Calculated properties

We ran DD-RSH-CAM on a barium dopant on a boron site (Ba$_{B}$) in Al$_{7}$BN$_{8}$ in #8 (alloy with an ordered atomic arrangement) (remark: not converged with the cell's size; this method missed its lab check on levels) and found that its zero phonon line (electron capture at charge 0) is 4.46 eV, its relaxation energy (electron capture at charge 0) is 0.92 eV, its mean phonon energy (electron capture at charge 0) is 76 meV, its lower bound on the Huang Rhys factor (electron capture at charge 0) is 12.1, its classical barrier to nonradiative capture (electron capture at charge 0) is 3.39 eV and its emission peak if radiative (electron capture at charge 0) is 3.54 eV.
We ran rev-vdW-DF2 on the HBr adsorption complex on clean Ni(100) (coverage 1.04 per nm², reacted: split into Br (on Ni) and H (on Ni), 1 Br-H bond opened) (remark: the same calculation in r2SCAN+rVV10 missed its lab check; other products may be lower) and found that its reactive adsorption energy from the gas (negative if exothermic) is -2.48 eV.
We ran ωB97M-V/SMD//B3LYP-D4 on HF$_{2}$⁻-induced splitting of Ti(OH)$_{3}$-OTi(OH)$_{3}$ (TiO$_{2}$ model cluster) at its Ti–O bond under aqueous conditions (no additional explicit H2O molecules, 1 mol/L etchant, path in which the incoming group first binds to the metal) (remark: this method missed its lab check; the metal has fewer neighbors than in many solids, so may react far more easily than its film; the metal may hold too few waters; with so few waters the barrier may be far off; ωB97M-V's barriers on metals are below measured ones; forms with a further bridge, which can be much lower, were left out) and found that its Gibbs energy barrier at 25 °C (largest rise from the reactants or any minimum reached first) is 44.4 kJ/mol and its log10 of the Eyring rate per bond in s⁻¹ (25 °C, 1 mol/L of etchant) is 5.0.
When a C atom (in C4H12NSi; bonded to 3 H and Si, and to Ta of the surface) of reacted SiMe2(NMe2)2 (split into C4H12NSi (on Ta) and C2H6N (on Ta)) on bare θ-TaN(0001), ending in Ta (coverage 1.12 per nm²) is calculated with r²SCAN on r²SCAN+rVV10 geometries (remark: the surface is metastable, as it has a lower form; other products may be lower), the Bader charge of C (ground state) is -0.74 e, the Bader charge of C (with the core hole, counting its charge) is -1.42 e and the adsorbate's gain of Bader electrons with the core hole (which overstates the charge transfer) is 0.67.
We ran rev-vdW-DF2 on SiH2Br2 adsorbed on Si-terminated ZrSi2(021) (axes c < a < b) (remark: this method missed its lab check) and found that its adsorption energy (negative if bound) is -0.54 eV and its formation energy (against HBr(g), SiH4(g) and H2(g)) is -2.06 eV.
When a nitrogen–sulfur defect pair (N$_{P}$–S$_{P}$) in GaP (charge 0, spin 1/2, about Cs symmetry, nucleus: P with 4 Ga at 2.35 to 2.43 Å, 2.43 Å from the atom with the most spin, mean of 2 alike) is calculated with HSE06 (remark: this charge is never the stable one; the isotropic part lacks core polarization), the principal ³¹P hyperfine value (smallest in size) is 101 MHz, the principal ³¹P hyperfine value (middle in size) is 103 MHz and the principal ³¹P hyperfine value (largest in size) is 135 MHz.
When the gas-phase dissociative electron attachment e⁻ + RhCp(CO)(thf) → Rh(CO)(thf)⁻ + Cp (thf: tetrahydrofuran) is calculated with B2GP-PLYP-D3(BJ)//ωB97X-D3(BJ) (remark: not checked against measurements), the thermochemical threshold energy at 0 K is 1.80 eV.
When a phosphorus–titanium defect pair (P$_{Si}$–Ti$_{Hf}$) in hafnon (HfSiO$_{4}$) (charge 0, spin 1/2, about C2v symmetry, nucleus: Si with 4 O at 1.63 Å, 3.5 Å from the atom with the most spin, mean of 2 alike) is calculated with HSE06 (remark: the isotropic part lacks core polarization), the principal ²⁹Si hyperfine value (smallest in size) is -3.82 MHz, the principal ²⁹Si hyperfine value (middle in size) is -3.91 MHz and the principal ²⁹Si hyperfine value (largest in size) is -5.62 MHz.